Computed values

Boltzmann equation in r²SCAN run on NaZnP in P4/nmm, #129 finished: isotropic average of the lattice thermal conductivity tensor at 300 K (Boltzmann transport, r2SCAN meta-GGA) = 3.15 W/(m·K), ratio of the largest to the smallest principal lattice thermal conductivity at 300 K calculated with r2SCAN = 1.6, r2SCAN phonon thermal conductivity κph in the direction of poorest heat conduction at 300 K = 2.25 W/(m·K), mean relative spectral width of the phonon modes at 300 K from Boltzmann transport theory at the r²SCAN level = 3.2 %